{"formula": "Y3Ir3Al", "sg": "Cmcm", "xc": "r²SCAN", "ρλ product along the least favorable axis [×10⁻¹⁶ Ω m²]": 39.4}
{"formula": "SrFeRuO6", "sg": "P312", "xc": "HSE06", "calculated direct gap E_g^dir [eV]": 1.67}
{"formula": "MgZrZn2", "sg": "P4/mmm", "xc": "r²SCAN", "density of states at the Fermi energy [per eV per atom]": 0.38}
{"formula": "MnC12N4H8Se2Cl2", "sg": "P-1", "xc": "r²SCAN+rVV10", "d_NN(C–H) [angstrom]": 1.08, "d_NN(C–N) [angstrom]": 1.33, "d_NN(N–Se) [angstrom]": 1.78, "d_NN(Mn–N) [angstrom]": 2.29, "d_NN(H–Cl) [angstrom]": 2.50}
{"formula": "hexagonal Lu2O3", "xc": "r²SCAN+SOC", "spin-orbit-induced spin splitting in the valence band [meV]": 0.00, "coefficient α of the SOC-induced valence-band spin splitting [eV Å]": 0.00, "CB spin splitting [meV]": 0.00, "spin-splitting strength α in the conduction band [eV Å]": 0.00}
{"formula": "WGe2", "sg": "Pnma", "xc": "r²SCAN", "free-carrier plasma energy without interband screening [eV]": 1.67, "lowest unscreened intraband plasma energy over electric-field directions [eV]": 1.52, "lowest-energy plasmon [eV]": 20.50, "α_s (opaque sample) [%]": 55, "VLT (10 nm film) [%]": 24, "hyperbolic spectral bandwidth Δ(ħω) [eV]": 0.00}
{"formula": "SrMgInGe2", "sg": "I-4m2", "xc": "r²SCAN", "absolute value of the nuclear quadrupole coupling constant of magnesium [MHz]": 1.05, "highest-frequency Mg NQR line [MHz]": 0.315, "electric field gradient V_zz at In [×10²¹ V/m²]": 3.48, "In quadrupolar asymmetry parameter η_Q": 0.00, "absolute value of the nuclear quadrupole coupling constant of indium [MHz]": 64.9, "highest-frequency In NQR line [MHz]": 10.8}
{"formula": "Na6SrCl8", "sg": "Fm-3m", "xc": "r²SCAN+rVV10", "mean Bader charge on sodium atoms [e]": 0.88, "mean Bader charge on strontium atoms [e]": 1.58, "mean Bader charge on chlorine atoms [e]": -0.86}
{"formula": "Hf3NiRh2Al3", "sg": "P-62m", "xc": "r²SCAN", "density of states at the Fermi energy including spin-orbit interaction [per eV per atom]": 0.53, "cohesive energy including spin-orbit coupling [eV atom⁻¹]": 5.72}
{"formula": "BaNi4P2", "sg": "R-3m", "xc": "r²SCAN", "elastic stiffness C11 [GPa]": 203, "elastic stiffness C12 [GPa]": 117, "elastic stiffness C13 [GPa]": 66.9, "elastic stiffness C33 [GPa]": 192, "elastic stiffness C44 [GPa]": 48.1, "elastic stiffness C14 [GPa]": 42.2}
{"formula": "TiGeSe3", "sg": "P-1", "xc": "r²SCAN+rVV10", "conduction-band effective mass [mₑ]": 2.50}
{"formula": "SrYSe2F", "sg": "P4/nmm", "xc": "r²SCAN", "number of 4d electrons per yttrium atom in filled states": 1.6, "yttrium 4d band centre (filled states only, valence band top at zero) [eV]": -2.46, "number of 4p electrons per selenium atom in filled states": 4.9, "selenium 4p band centre (filled states only, valence band top at zero) [eV]": -1.85, "number of 2p electrons per fluorine atom in filled states": 5.8, "fluorine 2p band centre (filled states only, valence band top at zero) [eV]": -4.24}